{"formula": "B20 manganese silicide (0 0 1)", "sg": "P213", "case": "thickness t = 6.7 Å", "xc": "DFT-LDA", "average nearest-neighbor distance ⟨dNN⟩ [angstrom]": 2.303, "z_max − z_min of the slab's atomic positions [angstrom]": 5.175, "minimum nearest-neighbour distance [angstrom]": 2.286}
{"formula": "L12 Ni3Fe", "sg": "Pm-3m", "case": "(111) surface, 6.0 Å film", "xc": "DFT-LDA", "remark": "doubtful", "spin polarisation in the vicinity of the Fermi level [%]": -56.26}